DFT results

| Formula | Space group | System | Functional | Total spin moment per cell [μ_B] | Highest spin moment of any atom [μ_B] |
|---|---|---|---|---|---|
| cubic BaSnO3 | Pm-3m | Cr substituting for Sn, 1 in 8 | DFT (r2SCAN) | 2 | 1.952 |
| MgAl2O4 | Cmcm | Co substituting for Al, 1 in 20 | DFT (r2SCAN) | 4 | 2.974 |